{"formula": "CrAg3S4", "sg": "I-42m", "case": "Sb substituting for S, 1 in 16", "xc": "GGA-PBEsol", "substitution energy [eV]": 1.57}
{"formula": "MgTa2Se2S2", "sg": "Pnnm", "xc": "r²SCAN", "mean distance from Se to its 4 nearest neighbours [Å]": 2.646}
{"formula": "LaAuIn5", "sg": "P4/mmm", "case": "La_In^{×} (12-fold site), periodic cell with 28 atoms", "xc": "GGA-PBEsol", "density of states within about 0.4 eV of the Fermi level [states/eV per atom]": 0.442}
{"formula": "LiCuRuBr6", "sg": "R3", "xc": "DFT-LDA", "net moment [μB per atom]": 0.21}
{"formula": "NiSn4", "sg": "P4/nbm", "case": "(100) face, 6.3 Å thick film", "xc": "HSE03", "remark": "doubtful", "density of states within about 0.2 eV of the Fermi level [states/eV per atom]": 0.199}
{"formula": "Pb3CdSSe3", "sg": "Cm", "case": "(010) face, 8.4 Å thick film", "xc": "HSE", "mean distance to the nearest neighbour [Å]": 2.715, "distance between the film's outermost nuclei [Å]": 7.241, "shortest distance between two atoms [Å]": 2.531}
{"formula": "ScZnIn", "sg": "P-62m", "case": "(10-10) face, 19.7 Å thick film", "xc": "GGA-PBEsol", "work function [eV]": 3.98}
{"formula": "rutile VO2", "sg": "P42/mnm", "case": "Co substituting for V, 12.5% Co", "xc": "MS1", "density of states within about 0.4 eV of the Fermi level [states/eV per atom]": 0.299, "spin polarisation near the Fermi level [%]": 92.92, "net spin moment of the cell [μB]": 6, "largest spin moment on one atom [μB]": 1.025}
{"formula": "Cu2GeTe3", "sg": "Cm", "xc": "BLYP", "density of states within about 0.4 eV of the Fermi level [states/eV per atom]": 0.405}
{"formula": "Ir3PtGa4", "sg": "P4/mmm", "case": "(110) face, 4.1 Å thick film", "xc": "GGA-PBEsol", "surface energy [J/m²]": 1.87}
{"formula": "GaAs", "sg": "P42/mnm", "xc": "DFT-LDA", "energy of formation [eV per atom]": -0.23, "measured": "GaAs (F-43m): formation enthalpy = -71 kJ/mol (298 K)"}
{"formula": "HfZrGa6", "sg": "P4/mmm", "case": "Sn substituting for Ga (next to 8 Ga and 4 Hf), 1 in 24", "xc": "GGA-PBEsol", "remark": "doubtful", "substitution energy [eV]": 0.97}
{"formula": "Sb12P2Se14Te7", "sg": "R3", "case": "distant dopant pair", "xc": "HSE06+D3(BJ)", "remark": "doubtful: it includes the strain energy of another functional's geometry", "interaction energy of the pair (negative for attraction) [eV]": 0.117}
{"formula": "LaPt2ZnSi", "sg": "P4/nmm", "xc": "HSE", "remark": "doubtful: it includes the strain energy of another functional's geometry", "energy of formation [eV per atom]": -1.09}
{"formula": "VCo", "sg": "Pm-3m", "xc": "PET-OMat-S (machine-learned potential)", "volume [Å³ per atom]": 12.2}
{"formula": "NbVB", "sg": "I4/mmm", "xc": "AM05", "density of states within about 0.4 eV of the Fermi level [states/eV per atom]": 0.468}
{"formula": "Hf3NbS8", "sg": "P-3m1", "case": "Nb_i^{×}, periodic cell with 36 atoms", "xc": "r²SCAN+D3(BJ)", "remark": "doubtful: the cells may differ in a second way, such as a distortion that only some of them made, so their differences needn't come from the stated change", "density of states within about 0.4 eV of the Fermi level [states/eV per atom]": 0.161}
{"formula": "V6CoRh", "sg": "Pm-3", "xc": "LDA (VWN)", "density of states within about 0.4 eV of the Fermi level [states/eV per atom]": 1.049}
{"formula": "Ti6NO", "sg": "P-31c", "case": "(10-11) face, 8.0 Å thick film", "xc": "BEEF-vdW", "remark": "doubtful: it includes the strain energy of another functional's geometry", "surface energy [J/m²]": 2.25}
{"formula": "PtNi7Ge5Si3", "sg": "Pm", "case": "Cu substituting for Ni (site 2 of 7), 1 in 14", "xc": "HSE", "remark": "doubtful: it includes the strain energy of another functional's geometry", "substitution energy [eV]": 1.24}
{"formula": "ZnGa3Al12", "sg": "P4/mmm", "case": "In_Al (site 3 of 5), 1/24 substitution", "xc": "r²SCAN", "substitution energy [eV]": 0.72}
{"formula": "CdZnSiO4", "sg": "P2/m", "xc": "r²SCAN", "energy of formation [eV per atom]": -2.00}
{"formula": "ZrSe2I2", "case": "P substituting for Se (site 1 of 2) in a sheet, 1 in 12", "xc": "GGA-PBEsol", "remark": "doubtful", "ionization potential [eV]": 5.28}
{"formula": "Zr4NiGa", "sg": "I422", "case": "(100) surface, 6.7 Å film", "xc": "r²SCAN", "work function [eV]": 3.15}